DFT results

DFT (r2SCAN) predicts that K2Cd2GeAs (P4mm) has a r2SCAN square-wire resistivity ρ (w = 8 nm, T = 300 K) of 25.1 uOhm cm.
DFT (r2SCAN) gives ScRuSi (P-62m) a r2SCAN square-wire resistivity ρ (w = 8 nm, T = 300 K) of 42.7 uOhm cm.
DFT (r2SCAN) gives LiNi₂Sn₂ (P6̄m2) a r2SCAN square-wire resistivity ρ (w = 8 nm, T = 300 K) of 17.2 uOhm cm.
DFT (r2SCAN) predicts that YbCd₂Sn (P4/mmm) has a r2SCAN square-wire resistivity ρ (w = 8 nm, T = 300 K) of 28.9 uOhm cm.
DFT (r2SCAN) predicts that Lu₂PS (P4/mmm) has a r2SCAN square-wire resistivity ρ (w = 8 nm, T = 300 K) of 25.2 uOhm cm.
DFT (r2SCAN) gives Ni2TiAl (Fm-3m) a r2SCAN square-wire resistivity ρ (w = 8 nm, T = 300 K) of 48.3 uOhm cm.
DFT (r2SCAN) gives L12 HoAl₃ a r2SCAN square-wire resistivity ρ (w = 8 nm, T = 300 K) of 28.5 uOhm cm.
DFT (r2SCAN) gives CeOsPN (P4/nmm) a r2SCAN square-wire resistivity ρ (w = 8 nm, T = 300 K) of 34.4 uOhm cm.
DFT (r2SCAN) gives Ti₂TcRu (P4/mmm) a r2SCAN square-wire resistivity ρ (w = 8 nm, T = 300 K) of 21.9 uOhm cm.
DFT (r2SCAN) predicts that L12 ZrPt3 (Pm-3m) has a r2SCAN square-wire resistivity ρ (w = 8 nm, T = 300 K) of 45.7 uOhm cm.
DFT (r2SCAN) predicts that CsScPd₅Te₂ (P4/mmm) has a r2SCAN square-wire resistivity ρ (w = 8 nm, T = 300 K) of 46.6 uOhm cm.
DFT (r2SCAN) gives LaRu₂As₂ (I4/mmm) a r2SCAN square-wire resistivity ρ (w = 8 nm, T = 300 K) of 48.3 uOhm cm.
DFT (r2SCAN) gives ThPaB4C2 (Pmm2) a r2SCAN square-wire resistivity ρ (w = 8 nm, T = 300 K) of 34.6 uOhm cm.
DFT (r2SCAN) gives Zr3Al (Pm-3m) a r2SCAN square-wire resistivity ρ (w = 8 nm, T = 300 K) of 54.6 uOhm cm.
DFT (r2SCAN) predicts that vanadium diboride (I4₁/amd) has a r2SCAN square-wire resistivity ρ (w = 8 nm, T = 300 K) of 20.7 uOhm cm.
DFT (r2SCAN) predicts that Mg₂Pd₅Zn₃ (Cmmm) has a r2SCAN square-wire resistivity ρ (w = 8 nm, T = 300 K) of 10.5 uOhm cm.
DFT (r2SCAN) gives LaNiAsN (P4/nmm) a r2SCAN square-wire resistivity ρ (w = 8 nm, T = 300 K) of 56.3 uOhm cm.
DFT (r2SCAN) gives Li₂PbSn (I4/mmm) a r2SCAN square-wire resistivity ρ (w = 8 nm, T = 300 K) of 19.6 uOhm cm.
DFT (r2SCAN) predicts that Li₃PdHF₂ (R3m) has a r2SCAN square-wire resistivity ρ (w = 8 nm, T = 300 K) of 38.3 uOhm cm.
DFT (r2SCAN) gives NaPtH₃ (Pm3̄m) a r2SCAN square-wire resistivity ρ (w = 8 nm, T = 300 K) of 3.8 uOhm cm.
DFT (r2SCAN) predicts that Pd₃HgTl₂ (P6/mmm) has a r2SCAN square-wire resistivity ρ (w = 8 nm, T = 300 K) of 17.2 uOhm cm.
DFT (r2SCAN) predicts that Ni4Be3Si3 (P-3m1) has a r2SCAN square-wire resistivity ρ (w = 8 nm, T = 300 K) of 17.0 uOhm cm.
DFT (r2SCAN) gives YbAlSi (I4₁md) a r2SCAN square-wire resistivity ρ (w = 8 nm, T = 300 K) of 41.9 uOhm cm.
DFT (r2SCAN) gives Nb2AlC MAX phase (P63/mmc) a r2SCAN square-wire resistivity ρ (w = 8 nm, T = 300 K) of 20.6 uOhm cm.
DFT (r2SCAN) gives Ti₂B₂C (R3̄m) a r2SCAN square-wire resistivity ρ (w = 8 nm, T = 300 K) of 37.1 uOhm cm.
DFT (r2SCAN) gives SrAg₂ (Imma) a r2SCAN square-wire resistivity ρ (w = 8 nm, T = 300 K) of 22.7 uOhm cm.
DFT (r2SCAN) gives HfAl₆ (Cmmm) a r2SCAN square-wire resistivity ρ (w = 8 nm, T = 300 K) of 21.6 uOhm cm.
DFT (r2SCAN) predicts that Sc₂PCl₂ (P3̄m1) has a r2SCAN square-wire resistivity ρ (w = 8 nm, T = 300 K) of 30.8 uOhm cm.
DFT (r2SCAN) predicts that CsCu₂S₂ (I4/mmm) has a r2SCAN square-wire resistivity ρ (w = 8 nm, T = 300 K) of 55.0 uOhm cm.
DFT (r2SCAN) gives SrMg3Zn (P4/nmm) a r2SCAN square-wire resistivity ρ (w = 8 nm, T = 300 K) of 15.2 uOhm cm.
DFT (r2SCAN) gives CaZnSi (P63/mmc) a r2SCAN square-wire resistivity ρ (w = 8 nm, T = 300 K) of 179.1 uOhm cm.
DFT (r2SCAN) predicts that NaLiPd₂ (P6̄m2) has a r2SCAN square-wire resistivity ρ (w = 8 nm, T = 300 K) of 9.0 uOhm cm.